Simulation summary

boron subarsenide (space group R$\bar{3}$m, rhombohedral), (0001)-oriented surface, terminated by 3 B, with As beneath, from the bulk band edges by r²SCAN => ionization energy 6.60 eV
MgNi$_2$O$_4$ (space group I4$_1$/a, tetragonal), (001)-oriented surface, terminated by 2 O, with 2 Ni beneath, from the bulk band edges by HSE => electron affinity 5.22 eV